{"formula": "BSe", "sg": "No. 42", "case": "sheet, N = 4 layers", "xc": "revTPSS", "conduction band minimum below the vacuum level [eV]": 3.11}
{"formula": "scandium selenide ScSe2", "case": "sheet", "xc": "r²SCAN", "conduction band minimum below the vacuum level [eV]": 4.42}
{"formula": "BiSb3SeTe5", "sg": "No. 8", "case": "sheet, N = 2 layers", "xc": "LDA", "remark": "doubtful", "conduction band minimum below the vacuum level [eV]": 4.36}
{"formula": "lanthanum scandium oxide La3ScO6", "sg": "No. 38", "case": "(010) face, film thickness 14.0 Å", "xc": "r²SCAN+D3(BJ)", "conduction band minimum below the vacuum level [eV]": 1.46}